First-principles data

When the thermal ALD cycle RuO4 → purge → Al(CH3)2Cl → purge → H2 → purge for RuAl on the Al-terminated (100) surface of RuAl (doses: 10 Pa for 2 s then 100 Pa for 10 s then 100 Pa for 10 s, with 5 s purges) is calculated with a mean-field microkinetic model on optB88-vdW//rev-vdW-DF2 (worse than guessing on published processes) (remark: this model missed its lab check; saturation is unsure, as dense layers rebuild the surface; no growth of RuAl, with solid Al2O3 favoured; that may be false, as this functional puts deposition too far uphill; not yet steady), the net growth per cycle of aluminum at a deposition temperature of 100 °C is 0.00 atoms/nm², the net growth per cycle of ruthenium at a deposition temperature of 100 °C is 0.013 atoms/nm², the net growth per cycle of aluminum at a deposition temperature of 300 °C is -0.020 atoms/nm² and the net growth per cycle of ruthenium at a deposition temperature of 300 °C is 0.0052 atoms/nm².

We ran a mean-field microkinetic model on rev-vdW-DF2 (worse than guessing on published processes) on thermal ALD of CoAl on Al/Co-terminated CoAl(110) from Co(iPr-amd)2, then Al(C2H5)3 (doses: 10 Pa for 2 s then 100 Pa for 10 s, with 5 s purges, iPr-amd: N,N'-diisopropylacetamidinate) (remark: this model missed its lab check; the precursor already loosens a ligand as it lands; the model has no sink for the precursor's carbon, so any that stays limits growth; no growth of CoAl, with solid C favoured; that may be false, as this functional puts deposition too far uphill) and found that its net growth per cycle of aluminum at a deposition temperature of 100 °C is 0.00 atoms/nm² and its net growth per cycle of cobalt at a deposition temperature of 100 °C is 0.00 atoms/nm².